{"formula": "clean Cu(111) compared with amorphous SiO2 with an OH density of 4.1 nm⁻²", "case": "initial uptake of methoxo(methyl)bis(methylcyclopentadienyl)hafnium after the inhibitor bis(dimethylamino)dimethylsilane (100 Pa; a full layer wherever it stays), precursor at 10 Pa", "xc": "transition-state theory on rev-vdW-DF2//r2SCAN+rVV10 (no better than guessing on published processes)", "remark": "this method missed its lab check on sticking probabilities; first steps on ideal surfaces, not a film's selectivity; one patch of a glass that a learned potential made; the limits are for a further step that takes 1 s or no time; the reference surface relaxed to a lower form; the slab has a lower form; this approach missed its lab check on selectivity; uptake on Cu(111) may be too high; uptake on SiO2 may be too high", "lower limit of log10 of the uptake rate on Cu(111) over that on SiO2 (150 °C)": 2.9, "lower limit of log10 of the uptake rate on Cu(111) over that on SiO2 (250 °C)": 2.1, "upper limit of log10 of the uptake rate on Cu(111) over that on SiO2 (150 °C)": 11.2, "upper limit of log10 of the uptake rate on Cu(111) over that on SiO2 (250 °C)": 8.8}